## TiIrO₄ in Pmmm, neutral vacant Ti site (Vac_Ti) (site 1 of 2), 24-atom cell
GGA-PBE results
average outward relaxation of the first-neighbor shell around the defect: 0.177 Å
largest displacement of a host atom: 0.249 Å